Y2Pd3GaSn4 (P-4m2)
functional: DFT-r2SCAN
4d-projected electron count per Y site in the occupied bands: 1.9
barycentre of the filled part of the Y 4d band referenced to the Fermi energy: -2.33 eV
4d-projected electron count per Pd site in the occupied bands: 9.3
barycentre of the filled part of the Pd 4d band referenced to the Fermi energy: -3.57 eV
4s-projected electron count per Ga site in the occupied bands: 1.1
barycentre of the filled part of the Ga 4s band referenced to the Fermi energy: -7.26 eV

Nb2Ru3Pd3 (Pmmm)
functional: DFT-r2SCAN
elastic tensor component C11: 377 GPa
elastic tensor component C12: 175 GPa
elastic tensor component C13: 205 GPa
elastic tensor component C22: 380 GPa
elastic tensor component C23: 201 GPa
elastic tensor component C33: 361 GPa

CrPSe (P213)
functional: DFT-r2SCAN
electric field gradient Vzz at Cr: -0.137 ×10²¹ V/m²
asymmetry parameter of the electric field gradient at Cr: 0.00
absolute value of the nuclear quadrupole coupling constant of chromium: 0.496 MHz
position of the highest-frequency peak in the chromium NQR spectrum: 0.248 MHz
electric field gradient Vzz at P: 13.5 ×10²¹ V/m²
asymmetry parameter of the electric field gradient at P: 0.00

ScTiCu4ZnGa (P4/mmm)
functional: DFT-r2SCAN
DOS(EF): 0.34 per eV per atom

CrRh6Zn5 (Cmmm)
functional: DFT-r2SCAN
DOS(EF): 0.46 per eV per atom

HfCuSiAs (P4/nmm)
functional: DFT-r2SCAN
mean net atomic charge of Hf from Bader analysis: 1.65 e
mean net atomic charge of Cu from Bader analysis: 0.12 e
mean net atomic charge of Si from Bader analysis: -0.64 e
mean net atomic charge of As from Bader analysis: -1.13 e

K3GaS3 (C2/m)
functional: r²SCAN+rVV10
E_hull: 0.0 meV atom⁻¹
cohesive energy: 3.48 eV atom⁻¹
crystal density: 2.40 g/cc

Na3Ce2CrS6 (C2/m)
functional: DFT-r2SCAN
Ce 5d contribution to N(EF) in states per eV per Ce atom: 0.040
Ce 4f contribution to N(EF) in states per eV per Ce atom: 1.56
Cr 3d contribution to N(EF) in states per eV per Cr atom: 0.58
S 3p contribution to N(EF) in states per eV per S atom: 0.053

MgPtAu2O4 (P2/m)
functional: r²SCAN shifted to the HSE06 gap
n(0): 3.02
clamped-ion dielectric permittivity ε(∞): 9.10
index of refraction n for 589 nm light: 2.92
long-wavelength Δn: 0.386
Δn(589 nm): 0.436
lowest photon energy with direct absorption coefficient α_dir ≥ 1 μm⁻¹: 1.49 eV

MgCdS2 (P-4m2)
functional: DFT-r2SCAN
electron effective mass in the ab plane: 0.24 mₑ
electron effective mass along the c axis: 0.25 mₑ

Ti4Ru5Sn (P4/mmm), Sn-119 Moessbauer spectrometry
functional: DFT-r2SCAN
Sn isomer shift δ (vs. CaSnO3 or SnO2): 1.20 mm/s
tin quadrupole splitting Δ: 0.60 mm/s
electric field gradient Vzz at Sn: -7.25 ×10²¹ V/m²
asymmetry parameter of the electric field gradient at Sn: 0.00

Sc4NiRh2Pd (R-3m)
functional: DFT-r2SCAN
first-neighbor distance r(Sc–Rh): 2.73 Å
first-neighbor distance r(Sc–Ni): 2.74 Å
first-neighbor distance r(Sc–Pd): 2.81 Å

C6H5NO4S (P21/c)
functional: r²SCAN+rVV10
mh* along a: 1.2 mₑ
hole effective mass along [010]: 2.5 mₑ

LaPtIn (P-62m)
functional: DFT-r2SCAN
atomic volume: 24.0 Å3/atom

Ga4HCl6 (Pmn2_1)
functional: r²SCAN+rVV10
E_form: -0.99 eV atom⁻¹

Gd5Pb3 (P63/mcm)
functional: DFT-r2SCAN
magnetic moment on the lead atom: -0.14 μB

PtI2Cl2 (Cmmm)
functional: DFT-HSE06
computed smallest valence-to-conduction band separation at the same k-point: 1.39 eV
computed band gap in the presence of spin-orbit coupling: 1.18 eV
computed spin-orbit-corrected direct band-gap energy: 1.29 eV

BaCuScTeS2 (Cmcm)
functional: r²SCAN+rVV10
E_hull: 86 meV atom⁻¹
cohesive energy: 4.86 eV atom⁻¹
crystal density: 4.86 g/cc
E_form (SOC): -1.648 eV atom⁻¹

Cu5AuZnGa2 (Cmc21)
functional: DFT-r2SCAN
mean net atomic charge of Cu from Bader analysis: -0.06 e
mean net atomic charge of Au from Bader analysis: -0.74 e
mean net atomic charge of Zn from Bader analysis: 0.38 e
mean net atomic charge of Ga from Bader analysis: 0.34 e

BaU2Te5 (I4/mcm)
functional: r²SCAN+rVV10
spacing between the uppermost valence band and the next one of like spin: 0.10 eV

Cu3Ga4 (C2/m)
functional: DFT-r2SCAN
plasma frequency ωp: 7.43 eV
root mean square (RMS) electron velocity on the Fermi surface: 9.73 ×10⁵ m/s
bulk resistivity × electron mean free path: 9.34 ×10⁻¹⁶ Ω m²
minimum unscreened plasma frequency: 6.30 eV
max. plasma freq.: 8.06 eV
electrical resistivity times electron mean free path (ρ·λ) for transport along the best axis: 8.28 ×10⁻¹⁶ Ω m²

La5Ag2Zn (I4/mcm)
functional: DFT-r2SCAN
3d-projected electron count per Zn site in the occupied bands: 9.9
barycentre of the filled part of the Zn 3d band referenced to the Fermi energy: -6.99 eV

CaAs3 (P-1)
functional: DFT-r2SCAN
elastic tensor component C45: -6.3 GPa
elastic tensor component C46: 6.4 GPa
elastic tensor component C56: 2.4 GPa

IrIBr6 (C2/m)
functional: r²SCAN+rVV10
interband ε2 at 0.5 eV: 7.1
interband ε2 at 0.75 eV: 4.3
interband ε2 at 1 eV: 3.4
interband ε2 at 1.25 eV: 4.4
interband ε2 at 1.5 eV: 2.4
interband ε2 at 2 eV: 4.6